| Crystal | Symmetry | System | Method | Remark | Result |
|---|---|---|---|---|---|
| regular near-interface Ge–Ge bond in GeO<sub>2</sub>/Ge(001) model 2 | - | 0.0 Å into the Ge from interface 1, total charge 0, reaction: Ge-Ge + H2O → Ge-OH + H-Ge | r2SCAN+rVV10 + transition-state theory with a kT/h prefactor | one path at one site in one model; the bonds that change differ from those named; not checked against measurements | common logarithm of the forward rate coefficient in s⁻¹, with zero-point correction, at 125 °C -7.2; common logarithm of the forward rate coefficient in s⁻¹, with zero-point correction, at 400 °C 1.3; decadic logarithm of the ZPVE-corrected rate constant of the reverse reaction in s⁻¹ at 125 °C 1.0; decadic logarithm of the ZPVE-corrected rate constant of the reverse reaction in s⁻¹ at 400 °C 6.1 |
| V_O near the a-Al<sub>2</sub>O<sub>3</sub>/β-Ga<sub>2</sub>O<sub>3</sub>(-201) interface | - | 3.7 Å into the amorphous Al2O3 from interface 1, at a site bonded to 3 Al, Fermi level at the VBM of β-Ga2O3, against O2 molecules | r2SCAN meta-GGA | one site in one model; a lower structure may be missing; not checked against measurements | defect formation energy in charge state +2 0.36 eV |
| Al(C<sub>2</sub>H<sub>5</sub>)<sub>3</sub>Cl* → Al(C<sub>2</sub>H<sub>5</sub>)<sub>3</sub>* + Cl* step on a η2-CuAl(001) slab with Al/Cu termination, Miller indices referred to axes b < c < a | - | - | optB88-vdW//rev-vdW-DF2 | this method puts whole depositions too far uphill | surface reaction energy ΔE, each adsorbate in its own cell -0.12 eV |
| Aurivillius-phase strontium bismuth tantalate | Cmc2<sub>1</sub>, no. 36 | F interstitial (F<sub>i</sub>) | r2SCAN meta-GGA | the spin is unsure; a lower state may be missing | unpaired electron number in the q = -1 state 0.0 |
| ferroelectric orthorhombic hafnium oxide | - | Ti at the Hf position adjacent to Zr at the Hf position (TiHf–ZrHf), charge -1, spin 1/2, about C1 symmetry, nucleus: Zr with 7 O at 2.04 to 2.30 Å, part of the defect, 3.73 Å from the atom with the most spin | HSE06 hybrid DFT | hardly checked against measurements for such a metal; the isotropic part is numerically unsure by about 3 MHz; the electron may be partly the host's own; the isotropic part lacks core polarization | a<sub>iso</sub>(⁹¹Zr) 1.31 MHz |
| non-crystalline In-Zn oxide of metal composition In:Zn = 5:1 | - | In atom (with a share of the trapped electrons; neighbours O at 2.16, 2.26, 2.26 and 2.37 Å; H at 2.21 Å; nearest metal In at 2.77 Å; 1.86 Å from the defect) at an O vacancy holding one H (charge -1; as H on metal; the missing O was bonded to 4 In; nearest metals In at 1.9 Å, In at 2.0 Å, In at 2.3 Å, In at 2.9 Å and Zn at 3.7 Å) | r2SCAN ΔSCF | not checked against measurements; a learned potential made the glass; it may ionize in a larger cell; metals trap two of the electrons, and in HSE06 such forms are almost never as stable as charge +1; without the cell's charged background, about 0.2 eV higher per unit of positive charge | In 3d binding energy relative to the average for indium in the defect-free film -0.20 eV |
| ZnS in the cubic F-43m structure with 3.12% of the S atoms replaced by Br (8.0×10²⁰ cm⁻³) | - | non-SOC calculation, ordered array of neutral impurities, host at its undoped r2SCAN lattice constants | LAK on r2SCAN geometries | not checked against measurements | number of free electrons per dopant atom 1 |
| reaction AlH2(dmap)* → AlH2* + dmap* on Al/Cu-terminated θ-CuAl2(101) | - | dmap: 1-dimethylamino-2-propoxide | rev-vdW-DF2 | this method missed its lab check; the barrier may be far too high, as the path may not begin at the reactant's lowest pose; DFT didn't follow the whole path | E<sub>TS</sub> relative to the gas-phase reactant -0.76 eV |
| α-cristobalite SiO2(101) with 4.9 single silanols per nm² | - | etch step (*O)3SiF + H2O(g) → (*O)2SiF(OH) + *OH (H2O breaking the Si-O back bond; biaxially strained by +2%), 1.70 nm² cell | HSE06-D3(BJ)//r2SCAN+rVV10 | r2SCAN+rVV10 missed its lab check on barriers; a higher saddle may lie on the way | E(TS) − E(adsorbed reactants) 1.72 eV; energy of the transition state with respect to the infinitely separated reactants 1.04 eV; reverse activation barrier 0.69 eV |
| CdBr<sub>2</sub>(s) → CdBr<sub>2</sub>(g) | - | layered form in space group P63mc, primitive cell containing 2 formula units | r2SCAN-D4//rev-vdW-DF2 | the same calculation in rev-vdW-DF2 missed its lab check on differences between like compounds | static-lattice sublimation energy 168.6 kJ mol⁻¹; ΔH<sub>sub</sub>(298 K) 165.1 kJ mol⁻¹; D4 dispersion contribution to the static sublimation energy 27.8 kJ mol⁻¹ |
| β-Si3N4 | P63/m | Hf on Si's site next to Hf on Si's site, charge 0 | r2SCAN meta-GGA | such values missed their lab check | N 1s XPS binding energy shift from the pristine host (initial-state approximation, one atom 3.2 Å away from the defect center) -0.84 eV; N 1s XPS binding energy shift from the pristine host (initial-state approximation, one atom 3.3 Å away from the defect center) -0.54 eV; Si 2p XPS binding energy shift from the pristine host (initial-state approximation, one atom 3.8 Å away from the defect center) -0.05 eV; Si 2p XPS binding energy shift from the pristine host (initial-state approximation, one atom 3.9 Å away from the defect center) -0.25 eV; silicon 2p initial-state core-level shift (CLS) in binding energy with respect to the pristine crystal, for the one atom with the lower value among 2 inequivalent types 4.1 Å from the center of the defect -0.22 eV; initial-state ΔE<sub>B</sub>(Si 2p) w.r.t. perfect crystal (one atom at r = 4.1 Å from defect center, higher-valued of 2 site types at this r) 0.01 eV |
| zinc-blende ZnSe | F-43m | Sb on Se's site, charge -1 | r2SCAN meta-GGA | - | distance of the antimony atom from its nominal lattice position 0.01 Å |
| Ru | P63/mmc | Cl-H pair (Cl off-centre on a vacant Ru site and interstitial H), 96-site supercell, 2.13 Å apart, sharing no host neighbours, Cl beside 3 Ru, H beside 3 Ru | r2SCAN meta-GGA | - | relaxation volume change ΔV<sub>rel</sub> on pairing 0.6 Å^3; maximum host-atom displacement 0.11 Å; partial charge on chlorine from Bader analysis -0.46 e; minimum Cl-Ru distance 2.26 Å; off-center displacement of Cl 0.65 Å; partial charge on hydrogen from Bader analysis -0.20 e |
| a single Rh adatom on Ni(100) | - | - | RPBE | the same calculation in r2SCAN+rVV10 missed its lab check on metal adatoms | adsorption energy relative to the free atom (negative = bound) -4.238 eV |
| Ti<sub>2</sub>AlN | P6<sub>3</sub>/mmc, no. 194 | Rh at the N position (RhN) | r2SCAN meta-GGA | not checked against measurements | defect formation energy of dissolved Rh, chemical potentials set by bulk Rh and N<sub>2</sub> 7.44 eV |
| Pd on Ta's site in amorphous Ta75Si25 | - | mean over sites | RPBE on r2SCAN geometries | not checked against measurements; a learned potential made the glass | substitutional defect formation energy (bulk Pd and bulk Ta reservoirs) -0.36 eV |
| non-crystalline In-Zn oxide of metal composition In:Zn = 2:1 | - | In atom (bonded to 5 O; 3.76 Å from the defect) at an O vacancy holding one H (charge +1; as H on metal; the missing O was bonded to 2 In and 2 Zn; nearest metals Zn at 1.8 Å, Zn at 2.0 Å, In at 2.1 Å, In at 3.0 Å and In at 3.7 Å) | r2SCAN meta-GGA | such values missed their lab check, which had only other elements; a learned potential made the glass; includes a lasting rearrangement of the glass | nuclear quadrupole interaction constant C_Q(¹¹⁵In) 127 MHz; EFG tensor asymmetry 0.72 |
| O interstitial near the amorphous Al<sub>2</sub>O<sub>3</sub>/bixbyite In<sub>2</sub>O<sub>3</sub>(001) interface | - | 2.7 Å into the amorphous Al2O3 from interface 2, bonded to 1 Al + 1 In + 1 O at charge +2, bonded to 3 Al at charge -2, Fermi level at the VBM of bixbyite In2O3, against O2 molecules | HSE06 hybrid DFT | one site in one model; not checked against measurements | defect formation energy in charge state 0 0.83 eV |
| amorphous InGaZnO_x (In/Ga/Zn molar ratio 3/1/1) | - | Zn atom (bonded to 4 O; 2.25 Å from the defect) at an O vacancy with one H 3.4 Å away (charge -1; as H on metal; the missing O was bonded to 2 In, 1 Ga and 1 Zn; the metals nearest to the vacant site are In at 1.9 Å, In at 1.9 Å, In at 2.5 Å, Zn at 2.5 Å and Ga at 3.3 Å) | r2SCAN meta-GGA | not checked against measurements; a learned potential made the glass; metals trap two of the electrons, and in HSE06 such forms are almost never as stable as charge +1; without the cell's charged background, about 0.2 eV higher per unit of positive charge; with the core hole its sign may differ | initial-state Zn 1s binding energy relative to the average for zinc in the defect-free film -0.39 eV; initial-state ΔBE(Zn 1s) vs. the same atom without the defect 0.11 eV |
| SrTiO<sub>3</sub> in the perovskite structure with 2 Na and 2 Nb substituting for Sr and Ti, respectively, per 8 f.u. | - | stress-free SQS, one configuration, sp. gr. Cm, pseudocubic c ≥ b ≥ a | DFT-LDA | the same calculation in r2SCAN+rVV10 missed its lab check; functionals give different space groups; the cell is polar, so this may be a frozen ferroelectric's response; omits the quantum motion that keeps real SrTiO3 non-polar | ω<sub>soft</sub> (E ∥ a) 87 1/cm; b-axis soft-mode frequency 33 1/cm; soft-mode frequency along the c axis 33 1/cm; soft-mode fraction of the ionic dielectric tensor component ε<sub>ion</sub>,aa 0.27; fraction of the b-axis ionic permittivity due to the soft mode 0.21; ratio of the soft-mode dielectric strength to the ionic permittivity along c 0.21 |
| a free-standing (10-10) film of 8 cation layers cut from α (corundum, R-3c) Al2O3 | - | indexed on a 4.8 × 4.8 × 13.0 Å cell, 2×1 cell, bare, doped with 2 Mg for Al and 1 O vacancy per 123 Å² cell, dopants in the middle layers | r2SCAN+rVV10 | not checked against measurements | average change in bond vectors upon doping, cation layer 1 counted inward from the surface, mean over both sides 0.19 Å; average change in bond vectors upon doping, cation layer 2 counted inward from the surface, mean over both sides 0.22 Å; average change in bond vectors upon doping, cation layer 3 counted inward from the surface, mean over both sides 0.18 Å; average change in bond vectors upon doping, cation layer 4 counted inward from the surface, mean over both sides 0.11 Å |
| attack of aqueous F⁻, accompanied by NH<sub>4</sub>⁺, on SiO<sub>2</sub> (modeled by the Si(OSiH<sub>3</sub>)<sub>2</sub>(OH)-OH cluster) with rupture of the Si–O bond | - | 3 additional explicit water molecules, 1 M preassociated etchant, associative pathway | PBE0-D3(BJ)/SMD//B3LYP-D4 | this method missed its lab check | Gibbs free energy of TS3 (Si-O bond cleavage and H transfer) relative to the separated reactants at 25 °C 63.3 kJ mol⁻¹; ΔG<sub>PC</sub> relative to isolated reactants (T = 25 °C) 15.5 kJ mol⁻¹ |
| clean GaAs (110) | - | reaction As(CH3)3(g) → As(CH3)2* + CH3* (dissociative adsorption; As(CH3)2 goes to the As atom and CH3 to the Ga atom) at two bonded surface atoms (bare Ga and bare As), periodic surface cell, 1.35 nm² | r2SCAN+rVV10 | - | QTAIM (Bader) charge of the reacting Ga atom at the transition state 0.88 e; QTAIM (Bader) charge of the reacting C atom at the transition state -0.43 e |
| wurtzite GaN | P63mc | Mg on Ga's site next to interstitial Li, charge 0, atom: Li with 3 N at 1.94 to 2.00 Å, 1 Mg at 2.30 Å and 5 Ga at 2.32 to 2.46 Å, part of the defect | HSE06 ΔSCF on r2SCAN geometries | such values missed their lab check, which had only other elements | Li 1s XPS chemical shift vs. Li on the Ga site (q = -2) 3.54 eV |
| Al<sub>2</sub>O<sub>3</sub>-covered, arsenic-terminated In<sub>0.5</sub>Ga<sub>0.5</sub>As(001) | - | As atom (bonded to 1 As at 2.44 Å, 1 Al at 2.46 Å, 1 Ga at 2.60 Å and 1 In at 2.70 Å; 4.3 Å from the defect's centre; 1.2 Å into the In0.5Ga0.5As from the interface) at a regular As-As bond with added 2 H (charge +2; 1.1 Å into the In0.5Ga0.5As from the interface) in a stack | r2SCAN ΔSCF on HSE06 geometries | atoms' shifts narrowly missed their lab check; one small model of the interface; the alloy is an ordered stand-in; atoms move off their sites | As 3d binding energy shift referenced to the average in the interior of defect-free In<sub>0.5</sub>Ga<sub>0.5</sub>As 0.95 eV |
| Si(001)-2x1 with a chemisorbed Cl layer | - | band of the symmetric Si-Cl stretch of Cl bonded to Si (mixed with the Ge-Si stretch of Si bonded to three Cl and Ge; one mode per cell) at the reacting site after the step SiCl2(g) + Cl* → SiCl3* (at a surface Ge atom next to Si), supercell cross-section 2.4 nm² | rev-vdW-DF2 | not checked against measurements; the product may have lower forms | IR intensity per cell with the field normal to the surface 17 km/mol |
| unsupported 6-cation-layer (100) slab cleaved from ferroelectric o-Hf<sub>0.5</sub>Zr<sub>0.5</sub>O<sub>2</sub> (Pca21) | - | spontaneous polarization along c, Hf/Zr/Hf/Zr plane sequence, top and bottom surfaces each with 2 NH<sub>3</sub> added per 26 Å² | one-shot HSE06 on r2SCAN+rVV10 orbitals and geometries | not checked against measurements; sensitive to the arrangement of H; the k-mesh can miss a band edge | ionization energy at the positive polar face 4.93 eV |
| diamond (carbon) | - | Be at a substitutional site adjacent to O at a substitutional site (BeC–OC), charge -1, spin 1/2, about Cs symmetry, nucleus: C with 4 C at 1.53 to 1.55 Å, 2.32 Å from the atom with the most spin, mean of 2 alike | HSE06 hybrid DFT | - | smallest-magnitude principal component of the carbon-13 HFC tensor 38.9 MHz; intermediate-magnitude principal value of the ¹³C hyperfine tensor 39.3 MHz; principal ¹³C hyperfine coupling constant of largest magnitude 52.4 MHz; part of the ¹³C hyperfine constant a<sub>iso</sub> due to core-electron spin polarization -3.63 MHz |
| the reaction Ni(iPr-amd)2* + H* → Ni(iPr-amd)* + HiPr-amd* on Si-terminated NiSi2(111) | - | HiPr-amd: N,N'-diisopropylacetamidine, iPr-amd: N,N'-diisopropylacetamidinate | r2SCAN+rVV10//rev-vdW-DF2 | this method puts whole depositions too far uphill | surface reaction energy ΔE, each adsorbate in its own cell -1.75 eV |
| Br/1H-WS<sub>2</sub> (one Br atom, pristine free-standing monolayer) | - | - | transition-state theory on RPBE-D3(0) on r2SCAN+rVV10 geometries | not checked against measurements; bonds of the sheet break open; new bonds form within the sheet; the atom probably desorbs more easily than it passes; rough, by a factor of ten or more; no tunnelling | common logarithm of the rate per second of passage over the barrier through the sheet, from where it lands, at 25 °C -157.4; common logarithm of the rate per second of passage over the barrier through the sheet, from where it lands, at 400 °C -63.6 |
| Ga<sub>2</sub>O<sub>3</sub> in the amorphous phase | - | Ga atom (bonded to 4 O at 1.79 to 1.92 Å), pristine structure from quench run 8 | HSE06 on r2SCAN geometries | such values missed their lab check; a learned potential made the glass | NQCC C_Q for Ga-71 15.3 MHz |
| copper | Fm-3m, no. 225 | cobalt atoms randomly occupying copper lattice sites, 2.9 for every 100 sites of the host lattice, starting from ferromagnetic order | DFT (PBEsol) | a cell was relaxed with other moments than it ended with | calculated density 9.35 g/cm3; relative volume difference from the pristine crystal with the same number of sites (uncertain by 0.5 percentage points or more) 0.0 % |